First-principles data

RPBE ΔSCF on r2SCAN+rVV10 geometries run on TiN(111) slab capped by a complete O plane in place of the next N plane, with one O–H bond per three capping O atoms, surface Ti atom (bonded to 3 O, and to 2 O of the adsorbate; 0.9 Å above the adsorbate-free surface's top heavy atom) beside reacted H2O2 (split into 2 × OH (on Ti)), adsorbed at an areal density of 1.08/nm² (remark: its lab check passed, but had no case like this; an idealized termination; other products may be lower) finished: core-level Ti 2p3/2 binding-energy shift (relative to the substrate's own line) = 1.34 eV